Relaxed structures from a DFT study of a Si vacancy near the interface of SiO2 on Si(001) (model 3)

They can include metastable forms and reference structures, such as a clean host or a free molecule. Learned potentials proposed many of the starting structures, and made any amorphous part.

A periodic cell (H6O69Si132, charge -2), relaxed in r2SCAN:
207
Lattice="10.8886 0 0 0 10.8886 0 0.5359 0.1607 30.0152" pbc="T T T"
O 2.849 8.147 0.166
O 8.354 2.662 0.268
Si 1.691 7.062 0.643
Si 1.325 1.257 0.749
Si 4.435 4.084 0.657
Si 3.968 9.269 0.66
Si 7.277 1.527 0.808
Si 7.496 7.343 0.803
Si 9.179 9.074 0.777
Si 9.465 3.736 0.864
Si 2.854 5.37 1.885
Si 8.362 5.479 2.007
Si 0.129 8.172 2.004
Si 5.617 8.16 1.982
Si 2.861 10.876 2.002
Si 5.705 2.738 2.084
Si 8.329 10.807 2.135
Si 0.075 2.575 2.212
Si 4.264 6.707 3.311
Si 4.266 1.338 3.365
Si 1.532 4.035 3.366
Si 7.02 4.119 3.439
Si 9.756 6.75 3.417
Si 1.498 9.519 3.393
Si 6.885 9.515 3.455
Si 9.668 1.22 3.564
Si 2.9 2.683 4.745
Si 2.898 8.104 4.683
Si 8.324 2.688 4.804
Si 0.207 5.391 4.777
Si 5.593 5.403 4.784
Si 8.33 8.122 4.75
Si 5.571 10.878 4.807
Si 0.187 10.798 4.868
Si 9.717 4.033 6.132
Si 1.573 6.76 6.115
Si 6.958 6.783 6.128
Si 4.214 9.471 6.119
Si 1.554 1.316 6.153
Si 6.958 1.33 6.162
Si 4.259 4.005 6.158
Si 9.698 9.438 6.187
Si 0.177 2.67 7.499
Si 2.917 5.405 7.499
Si 8.329 5.397 7.459
Si 0.225 8.096 7.523
Si 5.591 8.141 7.5
Si 2.885 10.824 7.525
Si 8.325 10.838 7.51
Si 5.597 2.624 7.557
Si 1.555 4.018 8.84
Si 6.974 4.041 8.835
Si 9.704 6.741 8.818
Si 4.27 1.205 8.95
Si 9.705 1.307 8.869
Si 4.247 6.775 8.892
Si 1.6 9.441 8.939
Si 6.944 9.503 8.881
Si 2.92 2.663 10.213
Si 8.324 2.693 10.205
Si 5.672 5.438 10.199
Si 11.054 5.374 10.162
Si 8.293 8.067 10.152
Si 0.182 10.82 10.224
Si 3.041 8.171 10.392
Si 5.563 10.688 10.411
Si 6.883 1.385 11.542
Si 4.255 4.104 11.539
Si 1.497 6.764 11.492
Si 9.596 9.481 11.501
Si 1.618 1.248 11.57
Si 9.699 4.06 11.552
Si 6.812 6.951 11.586
Si 4.662 9.081 12.236
Si 8.276 5.506 12.817
Si 10.954 8.092 12.815
Si 8.188 10.85 12.833
Si 11.101 2.666 12.863
Si 2.903 5.496 12.878
Si 5.553 2.775 12.976
Si 2.996 10.782 13.01
Si 4.218 7.224 13.895
Si 6.595 9.576 14.032
Si 9.554 1.362 14.071
Si 1.368 9.489 14.128
Si 1.529 4.109 14.197
Si 6.926 4.248 14.27
Si 9.575 6.84 14.273
Si 4.16 1.456 14.399
Si 5.66 5.971 15.387
Si 10.82 10.8 15.374
Si 8.308 2.755 15.504
Si 11.038 5.452 15.535
Si 2.764 8.23 15.478
Si 8.088 8.301 15.463
Si 3.001 3.047 15.72
Si 5.55 10.961 15.668
O 1.024 0.861 16.158
Si 10.074 3.695 16.733
Si 4.183 4.775 16.674
Si 1.75 6.617 16.817
Si 9.283 9.796 16.801
Si 7.21 1.21 16.904
Si 3.954 9.678 16.869
Si 6.845 7.178 17.143
Si 0.792 2.064 17.209
O 2.306 2.666 17.222
O 2.98 5.673 17.37
O 8.301 10.974 17.424
H 3.066 10.581 17.658
O 5.111 4.18 17.888
H 9.702 4.064 18.115
O 1.025 7.246 18.145
O 9.872 8.988 18.122
O 6.704 2.048 18.233
Si 5.349 8.559 18.328
O 11.169 1.346 18.577
Si 6.257 3.502 18.776
O 7.539 4.494 18.915
O 9.511 6.46 18.911
Si 10.551 7.711 18.853
Si 7.925 6.077 19.049
O 5.99 9.823 19.217
O 4.771 7.54 19.516
Si 10.832 1.29 20.135
O 5.625 3.295 20.247
O 10.99 8.172 20.351
O 9.238 1.184 20.479
O 4.655 0.851 20.646
O 7.652 6.402 20.655
Si 5.609 10.437 20.662
O 0.618 10.818 20.73
O 0.518 2.64 20.79
Si 4.645 2.392 21.14
O 3.129 2.907 21.057
Si 4.543 7.714 21.106
Si 10.87 9.449 21.321
O 1.549 4.985 21.423
O 6.967 10.909 21.393
O 3.027 7.269 21.466
O 4.831 9.269 21.494
Si 8.535 0.237 21.598
Si 1.684 3.363 21.62
O 9.285 9.692 21.589
O 5.511 6.781 22.012
Si 7 6.164 22.117
Si 2.324 6.09 22.311
O 6.957 4.594 22.567
O 5.221 2.544 22.657
O 0.734 9.164 22.718
O 8.75 0.906 23.052
O 1.437 2.901 23.148
O 3.463 5.25 23.104
O 7.768 6.952 23.322
O 1.36 6.725 23.438
Si 6.2 3.509 23.513
H 1.938 3.308 23.862
Si 0.672 8.101 23.924
O 10.044 7.768 24.299
O 7.21 2.566 24.357
Si 8.083 1.207 24.48
O 5.336 4.328 24.617
Si 3.928 5.107 24.634
Si 8.597 7.217 24.684
O 7.165 10.82 24.941
O 1.406 8.709 25.213
O 2.76 4.205 25.324
O 4.078 6.556 25.318
O 9.306 1.456 25.512
O 8.747 5.822 25.517
O 7.936 8.361 25.635
O 5.427 8.83 25.753
Si 6.878 9.555 25.928
H 2.895 10.612 25.939
O 0.774 2.671 26.176
Si 4.542 7.638 26.432
Si 2.162 9.444 26.436
Si 10.16 2.225 26.643
Si 2.055 3.55 26.627
O 9.371 3.609 26.981
Si 8.991 5.191 26.992
O 3.224 8.355 27.047
O 3.15 2.599 27.336
O 5.327 4.12 27.416
O 6.953 10.158 27.436
O 5.394 6.805 27.541
O 1.081 9.939 27.535
O 1.649 4.76 27.605
O 10.211 6.013 27.704
O 5.393 1.406 27.757
O 7.617 5.365 27.817
O 10.342 1.163 27.86
Si 4.601 2.79 28.025
Si 6.036 5.421 28.109
Si 6.176 0.194 28.521
Si 0.595 5.498 28.586
Si 11.035 10.756 28.579
O 9.945 9.731 29.209
O 1.399 6.687 29.323
O 5.128 10.141 29.321
H 7.747 7.265 29.382
O 7.238 0.895 29.505
O 4.455 3.089 29.605
O 10.916 4.405 29.618
O 5.789 5.325 29.71
O 1.007 0.35 29.848
H 2.408 2.382 29.805

A periodic cell (H6O69Si132), relaxed in r2SCAN:
207
Lattice="10.8886 0 0 0 10.8886 0 0.5359 0.1607 30.0152" pbc="T T T"
O 2.821 8.174 0.186
O 8.323 2.691 0.279
Si 1.663 7.082 0.636
Si 1.293 1.28 0.748
Si 4.413 4.092 0.656
Si 3.939 9.299 0.664
Si 7.252 1.548 0.805
Si 7.455 7.368 0.811
Si 9.149 9.095 0.777
Si 9.439 3.762 0.862
Si 2.826 5.391 1.88
Si 2.829 0.019 2.008
Si 8.329 5.506 2.009
Si 0.096 8.192 2.002
Si 5.58 8.195 1.999
Si 5.678 2.757 2.09
Si 8.301 10.833 2.138
Si 0.04 2.599 2.217
Si 4.209 6.744 3.315
Si 4.23 1.373 3.369
Si 1.493 4.071 3.363
Si 6.981 4.149 3.44
Si 9.719 6.781 3.419
Si 1.454 9.553 3.389
Si 6.855 9.553 3.464
Si 9.625 1.254 3.569
Si 2.862 2.727 4.742
Si 2.829 8.133 4.696
Si 8.281 2.722 4.811
Si 0.164 5.423 4.782
Si 5.558 5.455 4.772
Si 8.301 8.158 4.756
Si 5.529 10.912 4.81
Si 0.143 10.83 4.867
Si 1.507 1.358 6.135
Si 4.208 4.087 6.138
Si 9.673 4.071 6.138
Si 6.926 6.821 6.127
Si 4.17 9.493 6.104
Si 6.909 1.368 6.167
Si 1.485 6.806 6.151
Si 9.658 9.48 6.201
Si 0.135 2.705 7.491
Si 5.556 2.722 7.515
Si 8.294 5.446 7.472
Si 2.857 5.464 7.508
Si 5.552 8.174 7.491
Si 2.835 10.849 7.487
Si 8.278 10.87 7.516
Si 11.014 8.131 7.596
Si 4.181 1.329 8.83
Si 1.481 4.082 8.832
Si 6.951 4.09 8.838
Si 9.662 1.343 8.855
Si 4.222 6.82 8.898
Si 9.567 6.785 8.933
Si 1.555 9.501 8.942
Si 6.887 9.53 8.886
Si 2.823 2.682 10.164
Si 8.319 2.752 10.195
Si 5.562 5.4 10.211
Si 11.027 5.442 10.201
Si 10.993 10.838 10.217
Si 5.559 10.935 10.235
Si 8.087 8.096 10.323
Si 3.014 8.22 10.39
Si 1.491 1.331 11.529
Si 6.902 1.451 11.537
Si 4.199 4.012 11.513
Si 1.531 6.782 11.549
Si 9.563 9.47 11.517
Si 9.671 4.101 11.567
Si 6.637 6.739 11.808
Si 4.47 9.632 11.869
Si 10.949 8.094 12.828
Si 8.176 10.863 12.795
Si 11.048 2.701 12.888
Si 2.939 5.418 12.87
Si 8.265 5.437 12.939
Si 2.862 0.074 12.987
Si 5.552 2.771 12.99
Si 4.619 6.846 13.808
Si 6.557 9.6 13.955
Si 9.597 1.273 14.077
Si 1.47 9.417 14.107
Si 1.539 4.087 14.232
Si 9.583 6.841 14.297
Si 4.154 1.476 14.41
Si 6.981 4.109 14.369
Si 3.037 8.097 15.236
Si 8.045 8.287 15.426
Si 10.899 10.705 15.384
Si 8.406 2.661 15.535
Si 11.051 5.441 15.548
Si 5.787 5.774 15.57
Si 5.544 10.938 15.626
Si 3.012 3.023 15.773
O 1.036 0.852 16.133
Si 1.833 6.615 16.718
Si 10.125 3.672 16.768
Si 4.199 4.698 16.805
Si 4.007 9.562 16.775
Si 9.279 9.762 16.782
Si 7.234 1.177 16.891
Si 0.809 2.014 17.236
Si 6.921 7.154 17.191
O 2.329 2.602 17.257
O 2.99 5.661 17.382
H 2.966 10.403 17.43
O 8.306 10.932 17.407
O 1.08 7.384 17.954
H 9.727 4.018 18.144
O 5.039 4.121 18.076
O 9.81 8.913 18.08
O 6.689 2.027 18.178
Si 5.365 8.526 18.333
O 11.156 1.262 18.559
Si 6.297 3.457 18.831
Si 10.617 7.696 18.787
O 7.573 4.47 18.856
O 9.629 6.397 18.874
Si 8.037 6.029 19.068
O 5.958 9.824 19.18
O 4.766 7.513 19.493
Si 10.896 1.257 20.148
O 5.807 3.186 20.331
O 11.081 8.17 20.263
O 9.309 1.18 20.517
O 4.683 0.814 20.697
O 0.642 2.615 20.715
O 7.77 6.328 20.665
Si 5.642 10.406 20.667
O 0.69 10.788 20.727
O 3.242 2.951 21.007
Si 4.577 7.668 21.101
Si 4.721 2.358 21.188
Si 10.934 9.409 21.291
O 7.03 10.865 21.333
O 1.597 4.96 21.442
O 3.067 7.237 21.48
O 4.898 9.214 21.488
O 9.345 9.651 21.533
Si 8.59 0.195 21.599
Si 1.781 3.339 21.591
O 5.572 6.712 21.937
Si 7.061 6.12 22.121
Si 2.368 6.061 22.342
O 7.005 4.562 22.591
O 5.243 2.52 22.716
O 0.769 9.091 22.688
O 8.77 0.825 23.069
O 1.546 2.808 23.096
O 3.518 5.227 23.122
O 7.786 6.948 23.317
O 1.404 6.693 23.469
Si 6.242 3.49 23.551
H 2.01 3.215 23.836
Si 0.694 8.068 23.931
O 10.064 7.734 24.298
O 7.265 2.544 24.368
Si 8.11 1.17 24.494
O 5.381 4.318 24.651
Si 3.964 5.085 24.66
Si 8.609 7.207 24.69
O 7.168 10.808 24.962
O 1.406 8.717 25.211
O 2.786 4.185 25.334
O 4.096 6.538 25.338
O 9.336 1.421 25.52
O 8.73 5.808 25.52
O 7.95 8.355 25.638
O 5.434 8.817 25.764
Si 6.884 9.541 25.942
H 2.889 10.618 25.959
O 0.773 2.679 26.17
Si 4.543 7.633 26.445
Si 2.159 9.443 26.443
Si 10.167 2.221 26.645
Si 2.055 3.55 26.631
O 9.362 3.596 26.983
Si 8.978 5.178 26.994
O 3.22 8.35 27.051
O 3.131 2.593 27.364
O 5.306 4.125 27.437
O 6.946 10.146 27.455
O 1.643 4.761 27.611
O 5.391 6.812 27.568
O 1.077 9.926 27.553
O 10.196 6.007 27.704
O 5.388 1.413 27.764
O 7.611 5.355 27.835
O 10.357 1.176 27.879
Si 4.586 2.79 28.035
Si 6.029 5.423 28.12
Si 6.166 0.198 28.521
Si 0.584 5.505 28.578
Si 11.033 10.758 28.583
O 9.928 9.748 29.22
O 1.38 6.702 29.321
O 5.11 10.161 29.336
H 7.697 7.285 29.395
O 7.222 0.9 29.518
O 4.439 3.084 29.623
O 10.907 4.429 29.637
O 5.779 5.329 29.727
H 2.367 2.417 29.813
O 0.996 0.344 29.87

A periodic cell (H6O69Si132, charge -4), relaxed in r2SCAN:
207
Lattice="10.8886 0 0 0 10.8886 0 0.5359 0.1607 30.0152" pbc="T T T"
O 2.839 8.21 0.153
O 8.345 2.718 0.26
Si 4.432 4.115 0.699
Si 1.691 7.127 0.671
Si 3.954 9.324 0.688
Si 1.34 1.324 0.777
Si 7.28 1.585 0.837
Si 9.178 9.118 0.824
Si 9.452 3.774 0.903
Si 7.5 7.41 0.855
Si 2.846 5.426 1.882
Si 2.866 0.049 2.012
Si 8.374 5.534 2.017
Si 0.123 8.231 2.02
Si 5.605 8.243 1.991
Si 5.717 2.793 2.106
Si 8.327 10.86 2.139
Si 0.059 2.608 2.224
Si 4.249 6.788 3.301
Si 4.258 1.413 3.374
Si 1.519 4.09 3.356
Si 7.023 4.193 3.447
Si 9.757 6.811 3.432
Si 1.496 9.584 3.397
Si 6.877 9.592 3.468
Si 9.641 1.276 3.577
Si 2.896 2.769 4.723
Si 2.896 8.178 4.664
Si 8.327 8.194 4.716
Si 5.567 0.078 4.805
Si 8.318 2.766 4.789
Si 0.21 5.451 4.771
Si 5.592 5.502 4.751
Si 0.176 10.863 4.85
Si 1.537 1.4 6.117
Si 4.248 4.131 6.115
Si 9.713 4.096 6.126
Si 1.572 6.841 6.103
Si 6.971 6.857 6.111
Si 4.213 9.545 6.095
Si 6.946 1.436 6.161
Si 9.677 9.51 6.16
Si 8.336 5.469 7.449
Si 0.174 2.741 7.481
Si 5.599 2.806 7.512
Si 2.92 5.503 7.494
Si 0.202 8.169 7.489
Si 5.601 8.219 7.467
Si 2.876 10.915 7.464
Si 8.315 10.918 7.471
Si 4.232 1.404 8.813
Si 9.683 1.381 8.838
Si 1.544 4.111 8.817
Si 9.706 6.808 8.816
Si 6.946 9.576 8.85
Si 6.971 4.178 8.88
Si 4.278 6.869 8.89
Si 1.573 9.54 8.867
Si 8.314 8.149 10.146
Si 5.551 0.061 10.189
Si 2.903 2.774 10.192
Si 8.313 2.751 10.199
Si 0.185 5.447 10.178
Si 11.049 10.89 10.179
Si 5.68 5.584 10.293
Si 2.986 8.262 10.303
Si 1.528 1.38 11.51
Si 6.917 1.394 11.549
Si 9.707 4.092 11.544
Si 1.561 6.811 11.528
Si 9.631 9.53 11.484
Si 4.279 4.156 11.554
Si 6.977 7.026 11.739
Si 4.413 9.606 11.757
Si 10.961 8.093 12.809
Si 8.03 10.642 12.808
Si 11.031 2.674 12.86
Si 8.343 5.473 12.878
Si 3.011 5.572 12.929
Si 2.861 10.95 12.924
Si 5.556 2.768 12.967
Si 6.183 8.831 13.46
Si 9.492 1.196 13.957
Si 1.444 9.438 14.099
Si 1.591 4.089 14.161
Si 4.459 7.122 14.157
Si 6.963 4.176 14.29
Si 9.648 6.797 14.316
Si 4.182 1.406 14.383
Si 7.979 8.151 15.333
Si 10.791 10.671 15.307
Si 8.319 2.612 15.419
Si 5.541 10.692 15.414
Si 11.097 5.376 15.528
Si 2.826 8.179 15.51
Si 5.733 5.758 15.616
Si 3.012 2.978 15.716
O 0.92 0.739 16.178
Si 7.151 1.052 16.737
Si 10.046 3.614 16.653
Si 9.19 9.638 16.669
Si 4.178 4.632 16.82
Si 1.77 6.551 16.825
Si 3.987 9.668 16.876
Si 0.733 1.989 17.172
O 2.256 2.561 17.178
Si 6.912 7.101 17.198
O 8.261 10.852 17.317
O 2.983 5.608 17.425
H 3.11 10.54 17.72
H 9.64 3.979 18.026
O 9.784 8.839 18.014
O 6.639 1.924 18.067
O 4.946 3.998 18.132
O 1.012 7.186 18.14
Si 5.378 8.51 18.322
O 11.13 1.34 18.584
Si 6.254 3.324 18.776
Si 10.502 7.618 18.797
O 7.505 4.368 18.882
O 9.524 6.322 18.929
Si 7.927 5.95 19.061
O 5.999 9.762 19.263
O 4.757 7.502 19.514
Si 10.842 1.256 20.14
O 5.821 3.004 20.307
O 10.908 8.135 20.297
O 9.251 1.187 20.522
O 7.704 6.239 20.693
Si 5.616 10.354 20.71
O 0.602 10.757 20.699
O 4.589 0.717 20.764
O 0.598 2.559 20.825
O 3.225 2.918 21.009
Si 4.561 7.63 21.105
Si 4.692 2.279 21.181
Si 10.835 9.396 21.282
O 6.963 10.908 21.414
O 1.572 4.919 21.467
O 3.036 7.216 21.484
Si 8.533 0.231 21.62
Si 1.775 3.299 21.622
O 4.903 9.157 21.559
O 9.264 9.677 21.598
O 5.514 6.652 21.977
Si 7.009 6.066 22.135
Si 2.331 6.047 22.339
O 6.961 4.51 22.624
O 5.194 2.479 22.722
O 0.716 9.095 22.67
O 8.753 0.891 23.079
O 1.599 2.793 23.149
O 3.473 5.229 23.145
O 7.732 6.899 23.344
O 1.349 6.688 23.451
Si 6.181 3.446 23.567
H 2.044 3.25 23.87
Si 0.648 8.071 23.908
O 10.014 7.748 24.273
O 7.196 2.518 24.417
Si 8.103 1.183 24.517
O 5.323 4.283 24.66
Si 3.937 5.098 24.675
Si 8.577 7.189 24.695
O 7.202 10.787 24.97
O 1.368 8.708 25.191
O 4.12 6.558 25.326
O 2.748 4.233 25.365
O 9.336 1.464 25.525
O 8.755 5.803 25.528
O 7.923 8.329 25.658
O 5.426 8.845 25.792
H 2.878 10.594 25.898
Si 6.889 9.544 25.977
O 0.774 2.705 26.211
Si 2.134 9.442 26.418
Si 4.539 7.646 26.456
Si 10.164 2.242 26.677
Si 2.056 3.577 26.678
O 9.353 3.614 27.004
Si 8.994 5.201 27.022
O 3.192 8.346 27.022
O 3.16 2.622 27.361
O 5.33 4.152 27.439
O 1.065 9.961 27.511
O 6.963 10.175 27.469
O 5.384 6.827 27.573
O 1.658 4.787 27.653
O 10.225 6.026 27.703
O 5.409 1.436 27.757
O 7.617 5.403 27.829
O 10.344 1.179 27.881
Si 4.614 2.816 28.055
Si 6.038 5.447 28.149
Si 6.181 0.229 28.553
Si 0.597 5.538 28.629
Si 11.062 10.783 28.604
O 9.983 9.771 29.248
O 1.397 6.739 29.34
O 5.115 10.187 29.331
H 7.728 7.307 29.44
O 7.232 0.949 29.526
O 4.474 3.115 29.628
O 10.903 4.45 29.647
O 5.797 5.35 29.741
O 1.092 0.409 29.809
H 2.404 2.491 29.865

A periodic cell (H6O69Si132, charge -4), relaxed in r2SCAN:
207
Lattice="10.8886 0 0 0 10.8886 0 0.5359 0.1607 30.0152" pbc="T T T"
O 2.793 8.159 0.157
O 8.309 2.66 0.263
Si 4.393 4.073 0.707
Si 1.65 7.075 0.686
Si 3.908 9.27 0.694
Si 1.299 1.278 0.806
Si 9.127 9.075 0.819
Si 7.237 1.539 0.854
Si 9.414 3.719 0.905
Si 7.45 7.36 0.857
Si 2.801 5.372 1.892
Si 8.322 5.474 2.013
Si 0.066 8.178 2.021
Si 5.55 8.181 1.997
Si 2.813 10.87 2.029
Si 5.665 2.739 2.115
Si 10.896 2.558 2.243
Si 8.276 10.804 2.154
Si 4.189 6.724 3.324
Si 4.206 1.349 3.382
Si 1.471 4.037 3.366
Si 9.693 6.757 3.43
Si 1.432 9.521 3.411
Si 6.975 4.131 3.457
Si 6.817 9.528 3.468
Si 9.588 1.222 3.596
Si 2.832 2.696 4.728
Si 2.818 8.102 4.68
Si 8.25 8.123 4.712
Si 8.25 2.699 4.808
Si 0.14 5.384 4.769
Si 5.528 5.418 4.768
Si 5.499 10.887 4.808
Si 0.11 10.793 4.868
Si 1.479 1.332 6.13
Si 4.184 4.032 6.135
Si 9.65 4.034 6.137
Si 1.482 6.766 6.12
Si 6.899 6.785 6.118
Si 4.141 9.466 6.102
Si 6.878 1.346 6.167
Si 9.586 9.438 6.161
Si 5.52 2.668 7.532
Si 10.998 2.675 7.487
Si 2.841 5.416 7.481
Si 8.259 5.396 7.457
Si 5.524 8.137 7.474
Si 10.959 8.088 7.496
Si 2.804 10.829 7.474
Si 8.236 10.837 7.502
Si 9.616 1.318 8.848
Si 1.478 4.039 8.826
Si 6.903 4.056 8.849
Si 1.435 9.475 8.838
Si 4.172 1.25 8.876
Si 9.574 6.745 8.867
Si 4.189 6.779 8.875
Si 6.86 9.485 8.881
Si 2.845 2.679 10.182
Si 8.249 2.678 10.213
Si 5.58 5.424 10.228
Si 10.993 5.389 10.169
Si 8.162 8.07 10.242
Si 2.803 8.151 10.223
Si 10.966 10.833 10.206
Si 5.468 10.764 10.305
Si 1.481 1.323 11.524
Si 9.659 4.04 11.546
Si 4.178 4.073 11.546
Si 1.485 6.709 11.534
Si 9.556 9.457 11.525
Si 6.834 1.33 11.568
Si 6.774 6.802 11.744
Si 4.15 9.352 11.77
Si 10.961 8.087 12.824
Si 11.053 2.697 12.87
Si 8.308 5.429 12.889
Si 3.053 5.605 12.916
Si 8.118 10.76 12.869
Si 5.544 2.764 12.965
Si 2.813 10.907 12.955
Si 5.116 7.703 13.471
Si 9.552 1.284 14.059
Si 1.614 4.137 14.108
Si 1.413 9.437 14.159
Si 6.951 4.17 14.318
Si 9.636 6.803 14.296
Si 6.719 9.407 14.269
Si 4.191 1.41 14.373
Si 5.772 6.027 15.285
Si 3.052 8.208 15.258
Si 10.87 10.773 15.393
Si 8.371 2.698 15.509
Si 11.148 5.445 15.497
Si 8.257 8.232 15.629
Si 3.066 3.059 15.664
Si 5.563 10.918 15.711
O 1.062 0.893 16.122
Si 4.271 4.827 16.568
Si 10.137 3.71 16.7
Si 1.892 6.686 16.681
Si 7.255 1.196 16.918
Si 3.943 9.636 16.877
Si 9.378 9.806 16.891
Si 0.855 2.091 17.183
O 2.37 2.694 17.177
Si 6.917 7.105 17.188
O 3.067 5.699 17.302
O 8.333 10.955 17.472
H 3.106 10.525 17.746
O 5.231 4.242 17.782
O 1.119 7.321 18.011
H 9.743 4.081 18.077
O 6.753 2.071 18.234
O 9.99 9.067 18.246
Si 5.391 8.517 18.295
O 0.375 1.367 18.572
Si 6.316 3.546 18.733
Si 10.687 7.723 18.831
O 9.627 6.483 18.921
O 7.614 4.503 18.974
Si 8.032 6.092 19.083
O 6.028 9.792 19.188
O 4.805 7.522 19.513
Si 10.903 1.278 20.123
O 5.606 3.345 20.178
O 11.171 8.135 20.345
O 9.31 1.161 20.477
O 4.731 0.855 20.606
Si 5.662 10.422 20.622
O 7.79 6.4 20.71
O 0.694 10.806 20.721
O 0.56 2.626 20.813
Si 4.693 2.398 21.09
O 3.163 2.878 21.055
Si 4.596 7.71 21.096
Si 10.957 9.42 21.29
O 7.032 10.873 21.349
O 1.605 4.974 21.442
O 3.088 7.261 21.492
O 4.876 9.271 21.477
O 9.357 9.641 21.509
Si 8.601 0.184 21.565
Si 1.732 3.35 21.632
O 5.579 6.783 21.993
Si 7.069 6.175 22.136
Si 2.373 6.086 22.33
O 5.284 2.547 22.6
O 7.004 4.606 22.591
O 0.754 9.159 22.729
O 8.793 0.804 23.048
O 3.504 5.244 23.133
O 1.494 2.89 23.163
O 1.395 6.726 23.444
O 7.788 6.971 23.366
Si 6.241 3.494 23.497
H 1.97 3.313 23.885
Si 0.699 8.098 23.937
O 7.259 2.529 24.302
O 10.078 7.747 24.331
Si 8.12 1.166 24.463
O 5.354 4.265 24.619
Si 3.964 5.078 24.665
Si 8.621 7.223 24.73
O 7.183 10.809 24.963
O 1.439 8.718 25.214
O 4.137 6.528 25.341
O 2.772 4.209 25.354
O 9.342 1.446 25.483
O 8.74 5.822 25.551
O 7.975 8.378 25.677
O 5.454 8.808 25.773
Si 6.894 9.556 25.971
H 2.908 10.607 25.997
O 0.774 2.681 26.173
Si 4.568 7.621 26.462
Si 2.169 9.432 26.472
Si 10.166 2.213 26.642
Si 2.048 3.556 26.658
O 9.357 3.587 26.97
Si 8.98 5.171 27.025
O 3.235 8.33 27.049
O 3.133 2.594 27.357
O 5.3 4.121 27.438
O 6.932 10.167 27.469
O 1.625 4.755 27.634
O 5.41 6.799 27.578
O 1.067 9.907 27.551
O 10.198 5.992 27.725
O 10.344 1.14 27.84
O 5.37 1.402 27.769
O 7.604 5.327 27.841
Si 4.583 2.786 28.057
Si 6.026 5.404 28.159
Si 6.138 0.194 28.567
Si 0.571 5.484 28.637
Si 11.035 10.751 28.605
O 9.941 9.751 29.247
O 5.076 10.142 29.34
O 1.371 6.681 29.352
H 7.671 7.256 29.443
O 7.187 0.907 29.544
O 4.433 3.083 29.627
O 10.877 4.388 29.649
O 5.767 5.304 29.749
O 1.044 0.392 29.817
H 2.39 2.452 29.918
